Simulation summary

r²SCAN predicts that CaCu3Zn2 [P6/mmm] (remark: metallic, and in good metals electrons carry most of the heat) has a B/G of 2.17, a longitudinal sound velocity vL of 4.79 km s⁻¹, a sound velocity vT (shear mode) of 2.56 km s⁻¹, an average sound velocity of 2.86 km s⁻¹, a θ_Debye of 340 K and a minimum lattice thermal conductivity of 0.88 W/(m·K).